{"compound": "gaseous V(OiPr)2⁻", "system": "triplet, anion of: diisopropoxovanadium", "method": "B2GP-PLYP-D3(BJ)//ωB97X-D3(BJ)", "remark": "the singlet is spin-contaminated, so the true gap is probably about twice this; spin-contaminated", "triplet-to-singlet electronic energy change [eV]": 0.17}
{"compound": "Rh(CH3)(PF3)2* dissociation into Rh(PF3)2* and CH3* on Rh(211)", "method": "harmonic transition-state theory on r²SCAN+rVV10//rev-vdW-DF2", "remark": "the same calculation in rev-vdW-DF2 missed its lab check on barriers; the slab's lower magnetic state isn't used", "base-10 logarithm of the forward reaction rate constant in s⁻¹ at 200 °C": 12.0, "base-10 logarithm of the forward reaction rate constant in s⁻¹ at 300 °C": 12.2, "base-10 logarithm of the forward reaction rate constant in s⁻¹ at 400 °C": 12.4, "300 °C reverse rate constant per site at unit coverages, log10(k/s⁻¹)": 6.5}
{"compound": "free pair of neutral sulfur and lutetium atoms", "system": "lowest state identified, atoms colliding head-on, vs. initial relative kinetic energy", "method": "scalar-relativistic ωB97M-V", "remark": "not checked against measurements", "turning-point distance for a collision energy of 1000 eV [Å]": 0.574, "turning-point distance for a collision energy of 3000 eV [Å]": 0.4048}
{"compound": "post-reaction complex of the ligand exchange Al(CH3)2Cl + AlH3 → AlH(CH3)2 + AlH2Cl in the gas phase", "system": "singlet state", "method": "r²SCAN-D4//ωB97X-D3(BJ)", "remark": "not checked against measurements", "enthalpy change from the free reactants at 298 K [kJ/mol]": -138.3}
{"compound": "(Y, V) co-doped monoclinic ZrO2 (P21/c) with 3.12% Y and 3.12% V on the cation sites", "system": "unstressed, disorder represented by a single Zr30YVO64 quasirandom cell", "method": "r2SCAN", "one third of the trace of the static dielectric tensor at fixed strain": 21.2, "smallest principal component of the clamped static dielectric tensor": 17.0, "middle principal static relative permittivity at fixed strain": 22.1, "largest principal static dielectric constant at fixed strain": 24.6}
{"compound": "gaseous PH2(tBu)", "system": "name: (tert-butyl)phosphine", "method": "ωB97M-V//ωB97X-D3(BJ)", "cation relaxation energy (E_relaxed − E_neutral geometry) [eV]": -0.62}
{"compound": "third transition state in the aqueous cleavage of the Si-N bond of Si(NH2)2F-NH2 (a cluster model of silicon nitride) by HF with H3O⁺", "system": "3 further explicit waters, etchant at 1 mol/L, its parts already together, associative path; at this point: 3 H transfers", "method": "ωB97M-V/SMD//B3LYP-D4", "Wiberg bond order (WBO) of the silicon–nitrogen bond to the leaving group": 0.61, "IAO atomic charge at the Si centre [e]": 1.85, "partial charge on the leaving nitrogen from intrinsic atomic orbital analysis [e]": -0.96}
{"compound": "free pair of neutral oxygen and argon atoms", "system": "minimum-energy electronic state among those found", "method": "scalar-relativistic r²SCAN", "excitation energy from the lowest to the next electron configuration found at 0.35 Å [eV]": 0.03, "excitation energy from the lowest to the next electron configuration found at 0.4 Å [eV]": 0.87, "excitation energy from the lowest to the next electron configuration found at 1.8 Å [eV]": 0.10, "excitation energy from the lowest to the next electron configuration found at 2.2 Å [eV]": 0.82, "excitation energy from the lowest to the next electron configuration found at 2.4 Å [eV]": 0.44, "excitation energy from the lowest to the next electron configuration found at 2.6 Å [eV]": 0.24}
{"compound": "Ta in place of one Ru atom 0.8 Å below the stepped Ru(10-15) surface", "method": "BEEF-vdW on rescaled rev-vdW-DF2 geometries", "remark": "the same calculation in rev-vdW-DF2 missed its lab check on pure metals", "substitutional formation energy E_form (Ta supplied by solid tantalum, Ru removed to solid ruthenium) [eV]": -1.03, "E_segr from a like site at 3.9 Å depth to this site (negative if exothermic) [eV]": -0.12}
{"compound": "electron-induced dipolar dissociation of gaseous C2F3Cl into Cl⁻ and C2F3⁺", "system": "parent molecule: chlorotrifluoroethylene", "method": "B2GP-PLYP-D3(BJ)//ωB97X-D3(BJ)", "remark": "not checked against measurements; a ground state's spin is unsure", "thermochemical onset at 0 K [eV]": 10.52}
{"compound": "gas-phase reaction MoCpH(CO)3 → MoCpH(CO)2 + CO", "method": "ωB97M(2)//PBE0-D3(BJ)", "remark": "this method missed its lab check; a ground state's spin is unsure", "bond dissociation enthalpy (BDE) at 298 K [kJ/mol]": 215.5}
{"compound": "amorphous InGaZnO4 of low density (4.75 g/cm³)", "system": "O atom (bonded to 3 In and 1 Zn; 3.35 Å from the defect) at interstitial H (charge -1; as a hydroxyl; nearest metals In at 2.7 Å, In at 2.8 Å, In at 2.8 Å, Ga at 2.8 Å and Ga at 2.9 Å)", "method": "r2SCAN", "remark": "not checked against measurements; a learned potential made the glass; it may ionize in a larger cell; metals trap two of the electrons, and in HSE06 such forms are almost never as stable as charge +1; includes a lasting rearrangement of the glass; without the cell's charged background, about 0.2 eV higher per unit of positive charge; with the core hole its sign may differ", "initial-state contribution to the O 1s binding energy shift from the average over O atoms in the defect-free film [eV]": 0.81, "change in the atom's initial-state O 1s binding energy on introducing the defect [eV]": 0.24}
{"compound": "clean Si(100)-p(2×2) with buckled dimers", "system": "one impact of a neutral 5 eV H atom, incidence ⊥ surface, top-layer Si 1.79 Å off the incident axis, another Si 0.84 Å off it at depth 1.4 Å, slab T = 0 K, depth from the top host atom (+ below, − above)", "method": "r²SCAN molecular dynamics", "remark": "the slab is thin for this impact; one trajectory, not a mean", "projectile depth d(t = 104.1 fs) [Å]": 14.57}
{"compound": "GeSi3", "space_group": "P-4m2", "system": "La on Si's site, an ordered alloy, on the 2g site with 2 Si + 2 Ge neighbours at a mean 2.38 Å", "method": "HSE06", "remark": "this method missed its lab check", "most positive stable charge state [e]": 1, "minimum stable charge q_min [e]": -1}
{"compound": "amorphous In-Ga-Zn oxide (In:Ga:Zn = 4:2:3)", "system": "Ga atom (bonded to 4 O; 3.15 Å from the defect) at an O vacancy holding two H (charge +2; as one H on metal and a hydroxyl; the missing O was bonded to 3 In; nearest metals In at 2.1 Å, In at 2.5 Å, Zn at 2.8 Å, In at 2.9 Å and Zn at 3.4 Å)", "method": "r2SCAN", "remark": "such values missed their lab check; a learned potential made the glass", "C_Q (e²qQ/h) of ⁷¹Ga [MHz]": -13.8, "asymmetry parameter η of the electric field gradient tensor": 0.47}
{"compound": "Si on Al's site in a stack of amorphous Al2O3 between Ru(0001) electrodes", "system": "2.4 angstrom from the electrode's outer atomic plane at interface no. 1, bonding partners 3 O and 2 Ru, 10.5×10¹³ per square centimetre", "method": "PBEsol", "remark": "one site in one model; not checked against measurements", "formation energy at the electrode's Fermi level (against Si and fcc Al) [eV]": 0.77}
{"compound": "amorphous SiO2 with 4.1 OH per nm²", "system": "reaction O-H* + Ti(NMe2)4 → O-Ti(NMe2)3* + HNMe2 (Ti(NMe2)4 = tetrakis(dimethylamido)titanium), 1.45 nm² cell", "method": "r²SCAN+rVV10", "remark": "not checked against measurements; one patch of a glass that a learned potential made; the slab has a lower form", "ΔE_rxn (separated reactants → adsorbed products) [eV]": -1.50, "overall reaction energy, separated reactants to separated products [eV]": -1.36, "desorption energy of the gaseous by-product [eV]": 0.14}
{"compound": "amorphous mixed oxide of indium, gallium and zinc in the atomic proportions 3:2:1", "system": "O atom (neighbours In at 2.06 Å (which has 4 O), In at 2.15 Å (4 O), In at 2.24 Å (6 O); 3.65 Å from the defect) at an O vacancy holding one H (charge 0; as H on metal; the missing O was bonded to 1 In, 2 Ga and 1 Zn; nearest metals In at 1.8 Å, Ga at 2.0 Å, Zn at 2.2 Å, Ga at 2.5 Å and Ga at 3.5 Å)", "method": "r2SCAN", "remark": "not checked against measurements; a learned potential made the glass; it may ionize in a larger cell; this form is never the stable one in HSE06", "Fermi contact coupling A_iso of ¹⁷O [MHz]": -46.9, "¹⁷O hyperfine tensor eigenvalue closest to zero [MHz]": -36.5, "oxygen-17 principal hyperfine parameter A of intermediate magnitude [MHz]": -36.8, "largest-magnitude ¹⁷O A-tensor principal component [MHz]": -67.6}
{"compound": "aqueous Nb-O scission with F⁻ as the etching species (NbO(OH)2-ONbO(OH)2 cluster for Nb2O5)", "system": "3 additional explicit water molecules, 1 M etchant, pathway in which the metal first binds the incoming group", "method": "ωB97M-V/SMD//B3LYP-D4", "remark": "this method missed its lab check; includes the metal's uptake of water; the metal may hold too few waters; forms with a further bridge, which can be much lower, were left out", "G_rel of the reactant complex (RC) at 25 °C, with the infinitely separated reactants set to zero [kJ/mol]": -2.5, "ΔG of TS1 for Nb-F bond formation at 25 °C with respect to the separate reactants [kJ/mol]": 9.7, "Gibbs free energy of the intermediate (bond intact, new non-water ligand on the metal) relative to the separated reactants at 25 °C [kJ/mol]": -38.1, "ΔG‡(TS2) with respect to the separated reactants for Nb–O bond scission at 25 °C [kJ/mol]": 14.2, "G_rel of the product complex (25 °C, reference: infinitely separated reactants) [kJ/mol]": -6.7}
{"compound": "V_O filled by one H in amorphous Ga-Zn-O, Ga:Zn = 2:1", "system": "Ga–H–Ga bridge in charge state 0, bonds of 1.72 and 1.74 Å, min. H···O separation 2.69 Å", "method": "r2SCAN", "remark": "a learned potential made the glass", "Bader atomic charge of H [e]": -0.46}
{"compound": "the gas-phase ion-pair formation e⁻ + HfH2 → HfH⁺ + H⁻ + e⁻", "method": "r²SCAN-D4//ωB97X-D3(BJ)", "remark": "not checked against measurements", "thermochemical onset at 0 K [eV]": 9.08}
{"compound": "reaction SiH2Cl* → SiHCl* + H* on Si-terminated ZrSi2(021) (axes c < a < b)", "method": "harmonic transition-state theory on rev-vdW-DF2", "remark": "this method missed its lab check on barriers", "base-10 logarithm of the forward reaction rate constant in s⁻¹ at 200 °C": 8.7, "base-10 logarithm of the forward reaction rate constant in s⁻¹ at 300 °C": 9.4, "base-10 logarithm of the forward reaction rate constant in s⁻¹ at 400 °C": 9.9, "300 °C reverse rate constant per site at unit coverages, log10(k/s⁻¹)": 6.6}
{"compound": "wurtzite AlN with 4.17% Be on the cation sublattice and 4.17% O on the anion sublattice", "system": "unstressed, disorder represented by a single Al46Be2N46O2 quasirandom cell", "method": "HSE06", "remark": "this method missed its lab check", "theoretical band gap (counting any defect levels) [eV]": 5.57}
{"compound": "uncovered (110) face of tungsten", "system": "O atom (bonded to C, and to 2 W of the surface) of intact adsorbed CO2, coverage 0.88 × 10¹⁴ cm⁻²", "method": "RPBE ΔSCF on r²SCAN+rVV10 geometries", "remark": "its lab check passed, but had no case like this; at best metastable, as a reacted form is lower", "O 1s BE (vs. EF, one-point calibration to experiment) [eV]": 531.35}
{"compound": "the reaction MoO2I2* → MoO2I* + I* on Mo(110) precovered with 10.7 O per nm²", "system": "1.12 nm² cell", "method": "RPBE//rev-vdW-DF2", "remark": "this method puts whole depositions too far uphill; the layer rearranges into a higher form than its reference, and a lower one may exist; it may split as it lands; the layer has a lower arrangement that the search missed", "reaction energy relative to isolated adsorbed species, without coadsorbate interactions [eV]": -0.52}
{"compound": "cation-codoped polar orthorhombic Hf0.5Zr0.5O2 containing Y (3.12% of cation sites) and Ta (3.12% of cation sites)", "system": "cell relaxed to zero stress, single Hf15Zr15YTaO64 SQS, all units switched together through Pbcm, oxygen penetrating the cation planes", "method": "HSE06 on r²SCAN+rVV10 geometries", "remark": "not checked against measurements", "polarisation switching barrier [meV per formula unit]": 179.9}
{"compound": "bare Cu2O(111)", "system": "ordered monolayer of the sulfonic acid C6H6O3S (R-SO3H → RSO3* + H*, R = phenyl, H* on a surface anion), 3.23 molecules per nm², 1 per cell", "method": "rev-vdW-DF2", "remark": "a non-stoichiometric surface may be more stable; includes a rearrangement of the surface", "average number of molecule–surface bonds [per molecule]": 1, "bond distance between the adsorbate O and the surface Cu [Å]": 1.86}
{"compound": "clean C54-TiSi2(001)", "system": "reaction Hf(OtBu)4 → C16H35HfO4* + H* (by C-H scission; Hf(OtBu)4 = tetrakis(tert-butoxo)hafnium), 1.57 nm² supercell", "method": "optB88-vdW//r²SCAN+rVV10", "remark": "not checked against measurements; the slab has a lower form", "ΔE_rxn (separated reactants → adsorbed products) [eV]": -2.83}
{"compound": "β-silicon nitride", "space_group": "P6_3/m", "system": "carbon dopant on a silicon site neighboring hydrogen at an interstitial site, lowest-energy structure taken separately for each charge", "method": "HSE06", "remark": "not checked against measurements", "ΔE_form at ε_vol = -1.5% (hydrostatic), q = -3, EF at VBM [meV]": 122, "ΔE_form at ε_vol = +1.5% (hydrostatic), q = -3, EF at VBM [meV]": -143, "change in defect formation energy at -2% biaxial strain in the (001) plane for charge state -3, with the Fermi level at the VBM [meV]": 160, "change in defect formation energy at +2% biaxial strain in the (001) plane for charge state -3, with the Fermi level at the VBM [meV]": -461, "strain-induced shift in formation energy for the lowest-energy defect orientation, uniaxial stress along [100], -1% strain, q = -3, EF = E_VBM [meV]": -128, "strain-induced shift in formation energy for the lowest-energy defect orientation, uniaxial stress along [100], +1% strain, q = -3, EF = E_VBM [meV]": -142}
{"compound": "O substituting for one Ni atom at a depth of 4.0 Å in Ni/Si-terminated NiSi(111)", "system": "shortest axis b, longest axis c, oxygen relaxes out of the lattice site", "method": "BEEF-vdW on rescaled rev-vdW-DF2 geometries", "remark": "the same calculation in rev-vdW-DF2 missed its lab check on pure metals; a whole plane shifted sideways, so it may depend on the slab's size", "substitution energy with O referenced to gas-phase H2O minus H2 and Ni to ferromagnetic bulk Ni [eV]": 2.16}
{"compound": "aqueous conversion of [NbO(O2)2(OH)]²⁻ (roughly pentagonal pyramidal, singlet, ligand bound by 4 O) to [Nb(O2)2(OH)3]²⁻ (pentagonal bipyramidal, singlet, ligand bound by 4 O)", "system": "balanced by liquid water; ligand, in any protonation state: peroxide", "method": "ωB97M-V/SMD//B3LYP-D4 with no outer waters", "remark": "not checked against measurements", "ΔG°(25 °C) [kJ/mol]": 22.7}
{"compound": "diffusion of the Co self-interstitial along the coincidence interface of B20 CoSi(001) with bcc Ta(110)", "system": "matched at 6:15 surface cells, rotated by 1°, Ta strained by 2.7% and -3.2%", "method": "PBEsol", "remark": "the same calculation in r2SCAN missed its lab check; an idealized interface; a path might leave an antisite behind; not relaxed in its magnetic state; the interface was relaxed in a higher electronic state", "migration activation energy Ea,m parallel to [100] [eV]": 2.76, "migration activation energy Ea,m parallel to [010] [eV]": 2.86, "lowest activation energy for migration along the boundary minus that in the bulk [eV]": 1.47, "migration barrier in the easiest direction minus the bulk's, plus the segregation energy [eV]": -3.09}